Compound; Symmetry; Case; Functional; Remark; Surface energy γ [J/m²]
Laves phase Cu3Mg2Si; -; (20-21) slab; r2SCAN; -; 1.48
VAg3Te4; #215; (100) slab; r²SCAN+rVV10; may be polar; 0.45
MnLiS2; #12; (100) slab; r2SCAN; -; 0.49
Th2N2H; #164; (0001) slab; r2SCAN; -; 0.34
Ga9As8N; #1; (100) slab; r2SCAN; -; 0.79
W2Mo2C3; Pmn21; (121) surface; r2SCAN; -; 3.09
TeO2; P212121; (100) surface; r²SCAN+rVV10; -; 0.55
Sn4ZnPt5Pd4Sc5; #160; (0001) slab; r2SCAN; -; 1.23
Cd8Mg27SiTe36; #115; (100) slab; r2SCAN; -; 0.32
ordered MgSe0.5S0.5; #62; (100) slab; r2SCAN; -; 0.55
Ni25Si9; #147; (10-11) slab, spin polarisation off; r2SCAN; -; 2.31
ordered MoSe0.5S1.5; #156; (10-15) slab; r²SCAN+rVV10; may be polar; 1.19
BaTl2O2; #166; (0001) slab; r²SCAN+rVV10; -; 0.20
TiO(SO4); P4/n; (101) surface; r²SCAN+U; -; 0.55
Ga2Zr3N2; #166; (0001) slab; r2SCAN; -; 0.80
Mo6LaTe8; #148; (11-20) slab; r2SCAN; -; 0.35
Al2MgSiO6; #63; (110) slab; r2SCAN; -; 1.26
CaRhH3; Pm-3m; (100) surface; r2SCAN; -; 1.33
SrLaSnSbO7; Imma; (100) surface; r2SCAN; may be polar; 1.48
WNdLaO6; #110; (100) slab; r2SCAN; -; 0.92
CdTl2GeTe4; #121; (310) slab; r²SCAN+rVV10; -; 0.38
InScSiO5; #62; (201) slab; r2SCAN; -; 0.96
ordered Ta0.5Nb0.5B; #31; (121) slab; r2SCAN; -; 3.36
RuInGa2; P42/mnm; (001) surface; r²SCAN+rVV10; -; 1.49
ScRbTe2; #194; (11-20) slab; r²SCAN+rVV10; -; 0.50
NiZr3; #63; (001) slab, spin polarisation off; r2SCAN; -; 1.70
LaYPd5Si2; P4/mmm; (102) surface; r2SCAN; -; 1.43
IrGe2; #142; (114) slab; r2SCAN; -; 1.13
NbNaS6; #9; (010) slab; r²SCAN+rVV10; -; 0.32
Ta3Ca2N6; #193; (11-23) slab; r2SCAN; -; 0.26
Ru2SmSi2; #11; (10-1) slab; r2SCAN; -; 1.80
Cu3Hg4Ga; P4/mmm; (210) surface; r2SCAN; -; 0.36